## Pd2Al3 (#164), 0.2 at.% excess Al
PBEsol + transition-state theory with r²SCAN vibrations results
remark: the same calculation in r2SCAN missed its lab check on diffusion in compounds; a lower path may exist
Ea of Pd net-transport diffusivity (not tracer) at 300 °C, ∥ c: 2.98 eV
log₁₀ of the c-axis Pd diffusivity for net mass transport (not the tracer diffusivity) in cm²/s at 100 °C: -42.5
log₁₀ of the c-axis Pd diffusivity for net mass transport (not the tracer diffusivity) in cm²/s at 300 °C: -28.2
log₁₀ of the c-axis Pd diffusivity for net mass transport (not the tracer diffusivity) in cm²/s at 400 °C: -24.4

## Pd2Si (P-62m), stoichiometric crystal
r²SCAN + transition-state theory with r²SCAN vibrations results
remark: this method missed its lab check on diffusion in compounds; the crystal distorts easily, so it may depend on the cell; a lower path may exist
local Arrhenius slope −kB ∂ln D/∂(1/T) at 300 °C for net-transport, non-tracer D of Pd within the basal plane: 0.95 eV
Va of basal-plane D_Pd (net-transport diffusivity, not tracer): 0.44 atomic volumes